Formula & System & Method & Remark & Shortest O–Ta bond [Å] & Distance from O to its farthest bonded Ta neighbor [Å] & Distance from surface O to the bonded Ti atom of the adsorbate [Å] \\
\hline
amorphous Ta2O5 with 4.7 OH per nm² & surface O atom (bonded to 2 Ta, and to Ti of the adsorbate; 2.6 Å below the adsorbate-free surface's top heavy atom) beside the adsorbed product of the step O-H* + Ti(OiPr)4 → O-Ti(OiPr)3* + iPrOH, coverage 0.79 per nm² & r2SCAN+rVV10 & one small patch, and a learned potential made the glass; the surface is metastable, as it has a lower form; the product may have lower forms & 1.82 & 2.24 & 2.23 \\